{"compound": "SrMg₃Zn", "space_group": "P2₁/m", "method": "r2SCAN", "real part of the dielectric function at 633 nm": -18, "imaginary part of the relative permittivity at 633 nm": 16}
{"compound": "TiTaVRh", "space_group": "P4mm", "method": "r2SCAN", "abs. cross section per particle volume (small sphere in water, 400–700 nm) [μm²/μm³]": 12, "abs. cross section per particle volume (small sphere in water, 700–1350 nm) [μm²/μm³]": 3.9}
{"compound": "MgRh₄", "space_group": "I4/m", "method": "r2SCAN", "DOS(E_F) [per eV per atom]": 0.93}
{"compound": "NbMnSi", "space_group": "Pnma", "method": "r2SCAN", "Nb 4d electron count per atom (filled states)": 4.4, "Nb 4d-band center vs. E_F (occupied states) [eV]": -2.64, "Mn 3d electron count per atom (filled states)": 5.9, "Mn 3d-band center vs. E_F (occupied states) [eV]": -2.29, "Si 3p electron count per atom (filled states)": 3.0, "Si 3p-band center vs. E_F (occupied states) [eV]": -3.79}
{"compound": "Y₃ZrNi₈", "space_group": "R3m", "method": "r2SCAN", "enthalpy of formation [eV per atom]": -0.36}
{"compound": "K3Tl3SnO8", "space_group": "R-3m", "method": "r2SCAN", "Sn 5s electron count per atom (filled states)": 0.7, "DOS-weighted average of E − E_VBM over occupied Sn 5s states [eV]": -5.62, "Sn 5p electron count per atom (filled states)": 0.9, "DOS-weighted average of E − E_VBM over occupied Sn 5p states [eV]": -3.01, "O 2p electron count per atom (filled states)": 5.0, "DOS-weighted average of E − E_VBM over occupied O 2p states [eV]": -1.69}
{"compound": "TlYSeS", "space_group": "P63mc", "method": "HSE06", "computed energy gap [eV]": 1.90}
{"compound": "Ti4C2ON", "space_group": "P2/m", "method": "r2SCAN", "N 2p electron count per atom (filled states)": 4.2, "N 2p-band center vs. E_F (occupied states) [eV]": -5.03}
{"compound": "Pb₂Tb₂O₇", "space_group": "Fd-3m", "method": "HSE06", "remark": "4f levels left out", "computed E_g^dir [eV]": 2.29, "computed SOC-corrected band gap [eV]": 2.25, "computed direct band gap with SOC [eV]": 2.25}
{"compound": "Nb₂V₂Mo₃", "space_group": "C2/m", "method": "r2SCAN", "DOS(E_F) [per eV per atom]": 0.73}
{"compound": "CaBePH", "space_group": "P3m1", "method": "r2SCAN", "d_NN(Be–H) [Å]": 1.47, "d_NN(Be–P) [Å]": 2.22, "d_NN(Ca–H) [Å]": 2.23}
{"compound": "SrCaAg₂P₂", "space_group": "P-3m1", "method": "r2SCAN", "zz component of the Sr electric-field-gradient tensor in its principal axis system [×10²¹ V/m²]": -0.63, "quadrupole asymmetry parameter for strontium": 0.00, "magnitude of e²qQ/h at the Sr site [MHz]": 4.65, "highest-frequency Sr NQR line [MHz]": 0.776, "zz component of the Ca electric-field-gradient tensor in its principal axis system [×10²¹ V/m²]": 0.129, "quadrupole asymmetry parameter for calcium": 0.00}
{"compound": "Ce₄CNCl₂", "space_group": "P2/m", "method": "r2SCAN", "magnetic moment per atom [Bohr magnetons per atom]": 0.00}
{"compound": "Ta₃Au₂", "space_group": "I4/mmm", "method": "r2SCAN", "Im ε_inter at ħω = 3 eV": 21, "Im ε_inter at ħω = 5 eV": 12}
{"compound": "Y₂Pd₅Au₅", "space_group": "C2/m", "method": "r2SCAN", "shortest Au–Au bond length [Å]": 2.80, "d_NN(Pd–Au) [Å]": 2.85, "d_NN(Y–Pd) [Å]": 2.85}
{"compound": "D023-VAl₃", "method": "r2SCAN", "abs. cross section per particle volume (small sphere in water, 400–700 nm) [μm²/μm³]": 11, "abs. cross section per particle volume (small sphere in water, 700–1350 nm) [μm²/μm³]": 4.9}